{"compound": "regular Hf-O bond near the interface of HfO2/nitrided SiO2 on Si(001)", "system": "1.1 Å into the amorphous SiO2 from interface 2, the first interface of SiO2 with HfO2, total charge 0, reaction: Hf-O + H2O → Hf-OH + H-O", "method": "HISS + transition-state theory with a kT/h prefactor", "remark": "one path at one site in one model; no saddle lies above both ends; not checked against measurements", "lg(kf/s⁻¹), ZPE-corrected, at 125 °C": -14.7, "lg(kf/s⁻¹), ZPE-corrected, at 400 °C": -3.2}
{"compound": "the gas-phase reaction InH2Et → InH2 + Et", "method": "ωB97M-V//PBE0-D3(BJ)", "remark": "not checked against measurements", "bond dissociation enthalpy at 298 K [kJ/mol]": 248.1, "Gibbs free energy of reaction at 298 K and 1 bar [kJ/mol]": 199, "Gibbs free energy of reaction at 500 K and 1 bar [kJ/mol]": 165, "Gibbs free energy of reaction at 700 K and 1 bar [kJ/mol]": 132}
{"compound": "amorphous gallium zinc oxide with an atomic Ga:Zn ratio of 2:1", "system": "Ga atom (bonded to 4 O; 2.51 Å from the defect) at an O vacancy holding one H (charge +1; as H on metal; the missing O was bonded to 2 Ga and 1 Zn; nearest metals Ga at 1.8 Å, Zn at 2.0 Å, Ga at 2.5 Å, Zn at 3.1 Å and Ga at 3.3 Å)", "method": "HSE06 on r²SCAN geometries", "remark": "such values missed their lab check; a learned potential made the glass", "gallium-71 quadrupolar coupling C_Q [MHz]": 43.8}
{"compound": "the reaction CHCHCHCHCH* → CHCHCH* + C2H2* on Cu(111)", "method": "harmonic transition-state theory on r²SCAN+rVV10//rev-vdW-DF2", "remark": "the same calculation in rev-vdW-DF2 missed its lab check on barriers", "lg(k_fwd/s⁻¹) at 200 °C": -0.9, "lg(k_fwd/s⁻¹) at 300 °C": 1.6, "lg(k_fwd/s⁻¹) at 400 °C": 3.3, "common logarithm of the rate constant of the back reaction in s⁻¹ per site, at 300 °C and unit coverages": 6.5}
{"compound": "Ru2Al3", "space_group": "I4/mmm", "system": "Ni on Al's site, the 2a Al site", "method": "PBEsol + defect scattering theory", "remark": "not checked against measurements", "average residual resistivity per at.% over crystal directions, dilute limit [μΩ cm per at.%]": 49.6}
{"compound": "amorphous InGaZnO4 quenched at 270 K/ps", "system": "In atom (bonded to 6 O; 3.59 Å from the defect) at an O vacancy holding one H (charge +1; as H on metal; the missing O was bonded to 2 In, 1 Ga and 1 Zn; nearest metals Ga at 1.8 Å, In at 2.2 Å, In at 2.3 Å, Zn at 2.4 Å and In at 3.6 Å)", "method": "r²SCAN", "remark": "such values missed their lab check, which had only other elements; a learned potential made the glass", "¹¹⁵In nuclear quadrupole coupling constant (C_Q) [MHz]": 98, "electric-field-gradient (EFG) asymmetry η": 0.74}
{"compound": "amorphous In-Ga-Zn oxide (In:Ga:Zn = 3:1:2)", "system": "Zn atom (bonded to 4 O at 1.86 to 2.08 Å), defect-free, quenched sample 6", "method": "r²SCAN", "remark": "such values missed their lab check; a learned potential made the glass", "⁶⁷Zn quadrupolar coupling constant C_Q [MHz]": -32.6, "electric-field-gradient (EFG) asymmetry η": 0.54}
{"compound": "α-alumina", "space_group": "R-3c, no. 167", "system": "oxygen interstitial adjacent to an oxygen interstitial, charge +1, spin 1/2, about C1 symmetry", "method": "DD-PBE0 on HSE06 geometries", "total aluminum spin population [electrons]": -0.01, "total oxygen spin population [electrons]": 1.00}
{"compound": "LaCu4P3", "space_group": "P4/nmm", "system": "r2SCAN structure", "method": "HSE06 + Boltzmann transport with a constant mean free path", "remark": "not checked against measurements", "[ρ(B) − ρ(0)]/ρ(0) (orbital, B ⊥ J, mean of three axes, Bλ = 100 T nm) [%]": 4.3, "[ρ(B) − ρ(0)]/ρ(0) (orbital, B ⊥ J, mean of three axes, Bλ = 1000 T nm) [%]": 73, "orbital contribution to the longitudinal magnetoresistance at Bλ = 100 T nm, averaged over x, y and z [%]": 1.2, "orbital contribution to the longitudinal magnetoresistance at Bλ = 1000 T nm, averaged over x, y and z [%]": 11}
{"compound": "aqueous oxidation of the Si-H bond of Si(AsH2)(SiH3)(OH)-H (a cluster model of silicon with arsenic) by peracetic acid", "system": "3 further explicit waters, etchant at 1 mol/L, one-step oxidation", "method": "ωB97M-V/SMD//B3LYP-D4", "remark": "this method missed its lab check", "gas-phase electronic energy component of the Gibbs free energy of activation at 25 °C [kJ/mol]": 83.9, "implicit solvation contribution to the free energy barrier at 25 °C [kJ/mol]": -25.5, "ZPE part of the Gibbs barrier (25 °C) [kJ/mol]": 2.5, "thermal enthalpy contribution to ΔG‡ at 25 °C [kJ/mol]": -1.1, "entropy correction (-TΔS) to the Gibbs activation energy at 25 °C [kJ/mol]": 56.3}
{"compound": "amorphous Ga-Zn oxide (Ga:Zn = 5:1)", "system": "Ga atom (neighbours O at 1.86, 1.87, 1.91 and 1.91 Å; nearest metal Ga at 2.84 Å; 1.83 Å from the defect) at an O vacancy (charge +1; the missing O was bonded to 3 Ga; nearest metals Ga at 1.7 Å, Ga at 1.8 Å, Ga at 2.3 Å, Ga at 3.4 Å and Ga at 3.4 Å)", "method": "r²SCAN", "remark": "a learned potential made the glass; this form is never the stable one in HSE06", "local s spin magnetization inside the PAW sphere [electrons]": 0.018, "p spin population ρp inside the atom's PAW sphere [electrons]": 0.031, "d-orbital spin population in the atom's PAW sphere [electrons]": 0.016}
{"compound": "Mo(110) with a terrace F coverage of 8.0 nm⁻²", "system": "etch step *MoF4 + *F → MoF5(g) (the Mo is an adatom, and takes F from the terrace), 1.12 nm² cell", "method": "rev-vdW-DF2//r²SCAN+rVV10", "remark": "not checked against measurements; a higher saddle may lie on the way; its electronic state is in doubt; the open-shell product is less sure", "highest overall barrier between any state and a later state, with the desorption step counted [eV]": 3.79}